Crystal & Space group & Case & Functional & Remark & Hole mass (harmonic mean over directions) [m_e] \\
\hline
Bi2 Fe1 La1 O6 & R3 & pressurized to 15 GPa & r2SCAN meta-GGA & doubtful & 2.024 \\